We ran HSE06 hybrid DFT on V_O near the a-ZrO2/a-Al2O3 interface (a-ZrO2 side, 5.4 Å from interface 1, site with 3 Zr nearest neighbors) (remark: one site in one model; a metastable level; this method missed its lab check; includes rebonding) and found that its vertical level above valence band of amorphous ZrO2 (charge +1 to 0) is 5.01 eV, its relaxation energy after the vertical transition (charge +1 to 0) is 1.00 eV, its vertical level above valence band of amorphous ZrO2 (charge 0 to +1) is 3.19 eV, its relaxation energy after the vertical transition (charge 0 to +1) is 0.82 eV and its mass-weighted displacement ΔQ between the charge states (+1/0) is 13.5 amu^½ Å.
We ran r2SCAN meta-GGA on an In atom (bonded to 6 O at 2.06 to 2.39 Å) in amorphous In-Ga-Zn oxide (In:Ga:Zn = 4:1:1) (defect-free, quenched sample 2) (remark: such values missed their lab check, which had only other elements; a learned potential made the glass) and found that its quadrupole coupling C_Q of ¹¹⁵In is -170 MHz and its field-gradient asymmetry η is 0.26.
We ran DFT (PBEsol) on Pca2₁ ZrO2 with 3.12% Be on cation sites, compensated by vacancies on 1.56% of O sites (stress-free, one Zr31BeO63 SQS, most favourable unconstrained ferroelectric reversal path identified in a cell of 32 f.u.) (remark: not checked against measurements) and found that its switching barrier is 19.3 meV per formula unit.
When the gas-phase reaction SiMe2(NMe2)2 + NH3 → SiMe(NH2)(NMe2)2 + CH4 is calculated with ωB97M-V//PBE0-D3(BJ), the reaction enthalpy at 298 K is -66.4 kJ/mol, the Gibbs energy of reaction at 298 K and 1 bar is -65 kJ/mol, the Gibbs energy of reaction at 500 K and 1 bar is -64 kJ/mol and the Gibbs energy of reaction at 700 K and 1 bar is -63 kJ/mol.
When Zn/Ti co-substituted wurtzite AlN with cation-site fractions of 16.7% Zn and 16.7% Ti (zero stress, one Al32Zn8Ti8N48 special quasirandom structure (SQS), single-domain) is calculated with r²SCAN+rVV10, the clamped-ion piezoelectric constant e33 is -0.71 C/m², the internal-strain part of the piezoelectric constant e33 is 2.32 C/m² and the clamped-ion elastic constant C33 is 422 GPa.
When sp²-bonded amorphous BN with a single Al interstitial (defect charge +1, energetically preferred site of each cell, arithmetic mean over cells) is calculated with r2SCAN meta-GGA (remark: the glass is a bond-switching model), the Bader charge of Al is 2.42 e and the net spin moment is 0 μB.
When (0001)-oriented α-Al2O3 with 2.9 HCl/nm² adsorbed on a previously adsorbate-free surface (periodic surface cell, 1.37 nm² in area) is calculated with r²SCAN+rVV10 (remark: from a provisional projection), the mean Cl-Al ICOHP (added Cl bonded to 1 Al) is -7.79 eV and the mean Cl-Al bond order ICOBI (added Cl bonded to 1 Al) is 0.92.
When Pca2₁ HfO2 with 12.5% In on cation sites, compensated by vacancies on 3.12% of O sites (zero stress, one Hf28In4O62 special quasirandom structure (SQS)) is calculated with DFT-LDA (remark: not checked against measurements), the mean optical permittivity is 5.08.